Calculated properties

Calculations on BHN(C(CH3)(NCH3))(CH3)* on Ru(0001) with rev-vdW-DF2 yield a d(B_ads–Ru_surf), shortest of 2.11 Å, a d(H_ads–Ru_surf), shortest of 1.83 Å, a d(N_ads–Ru_surf), shortest of 2.09 Å, a d(C_ads–Ru_surf), shortest of 2.14 Å, a B–H bond distance in the adsorbate of 1.32 Å and a B–N bond distance in the adsorbate of 1.47 Å.
With DD-r2SCAN, we obtain for a complex of carbon incorporated on the oxygen sublattice and an oxygen vacancy (C_O–V_O) in monoclinic hafnium dioxide (most favourable atomic arrangement for each defect charge) (remark: the supercell may bias an open shell's anisotropy; not checked against measurements) a biaxial strain coefficient of the formation energy ((001) plane, tensile strain positive) in charge state -1, Fermi energy at the valence-band maximum of -70 meV/% and a strain derivative of the defect formation energy under uniaxial tension along [100], charge state -1, Fermi level at the VBM of -86 meV/%.